According to DFT-r2SCAN, Hg substituting for P in a sheet of MgP2SnS6 (1 in 6) (remark: doubtful) has a substitution energy of 2.62 eV.

According to RPBE, a phosphorus dopant on an oxygen site (P$_{\mathrm{O}}$) (site 1 of 4) in monoclinic SnSiO$_{4}$ (P2$_{1}$, No. 4) (on 1 of 16 sublattice sites) (remark: doubtful: it includes the strain energy of another functional's geometry) has a substitution energy of 4.31 eV.

At the DFT (LDA) level, an indium dopant on a silicon site (In$_{\mathrm{Si}}$) (site 1 of 3) in moissanite-6H (SiC) (on 1 of 24 sublattice sites) (remark: doubtful: it includes the strain energy of another functional's geometry) shows a substitution energy of 4.31 eV.

At the DFT-PBEsol level, a bromine dopant on a sulfur site (Br$_{\mathrm{S}}$) (next to 2 Hf and 1 Sn) in orthorhombic HfSnS$_{4}$ (Imma, No. 74) (on 1 of 16 sublattice sites) (remark: doubtful: it includes the strain energy of another functional's geometry) shows a substitution energy of -0.70 eV.

According to MACE-MPA-0 (machine-learned potential), Si substituting for N (4-fold site) in HgTiN2 (P3m1) (1 in 18) has a substitution energy of 2.87 eV.

According to SevenNet-0 (machine-learned potential), a tin dopant on a molybdenum site (Sn$_{\mathrm{Mo}}$) in trigonal TaMoN$_{2}$ (P$\bar{3}$m1, No. 164) (on 1 of 9 sublattice sites) has a substitution energy of 3.27 eV.

According to SevenNet-0 (machine-learned potential), an iron dopant on a vanadium site (Fe$_{\mathrm{V}}$) in hexagonal MoVS$_{4}$ (P$\bar{6}$m2, No. 187) (on 1 of 4 sublattice sites) (remark: doubtful: it includes the strain energy of another functional's geometry) has a substitution energy of 1.91 eV.

At the DFT (LDA) level, an iodine dopant on a sulfur site (I$_{\mathrm{S}}$) in a sheet of HfS$_{2}$ (on 1 of 24 sublattice sites) (remark: doubtful: it includes the strain energy of another functional's geometry) shows a substitution energy of 0.41 eV.

According to PET-OMAD-S+D3(BJ) (machine-learned potential), P substituting for Te (site 3 of 9) in Bi2Sb4Te9 (P1) (1 in 18) has a substitution energy of 0.83 eV.

At the DFT-PBE level, a copper dopant on a tin site (Cu$_{\mathrm{Sn}}$) in rock salt SnTe (Fm$\bar{3}$m, No. 225) (on 1 of 16 sublattice sites) (remark: doubtful: the cells may differ in a second way, such as a distortion that only some of them made, so their differences needn't come from the stated change) shows a substitution energy of 0.47 eV.

According to r²SCAN+D3(BJ), Br substituting for S in HfSnSSe3 (P3m1) (1 in 4) has a substitution energy of -0.01 eV.

At the DFT-PBEsol level, Ga substituting for Ge in Pt2GeSi (Pmn21) (1 in 8) shows a substitution energy of -0.66 eV.